DFT results

the reaction H2O* → OH* + H* on Mo(110) precovered with 2.7 CH2CHCH2 per nm², 1.12 nm² cell; harmonic transition-state theory on RPBE//rev-vdW-DF2 (remark: any barrier to entering the layer is left out); log10 of the reactive sticking coefficient at 300 °C, neglecting site blocking by the layer: -4.6